DFT results

* IrMn2 in Cmmm, (111) surface: r2SCAN meta-GGA surface energy 2.32 J/m2
* Pd6FeTm in P4/mmm, (100) surface: r2SCAN meta-GGA surface energy 1.74 J/m2
* Ga2Ni7Mn3Y6 in C2/m, (112) surface: r2SCAN meta-GGA surface energy 1.43 J/m2
* Ga3ZnCo4 in Im-3m, (111) surface: r2SCAN meta-GGA surface energy 1.95 J/m2
* HgNaAs in Fddd, (001) surface: r2SCAN+rVV10 surface energy 0.41 J/m2
* Fe2MnSb3 in P6_3/mcm, (11-20) surface: r2SCAN meta-GGA surface energy 0.60 J/m2
* GaLiSiSe4 in I-4, (100) surface: r2SCAN meta-GGA surface energy 0.42 J/m2
* Na4SiTe4 in P-43m, (210) surface: r2SCAN meta-GGA surface energy 0.13 J/m2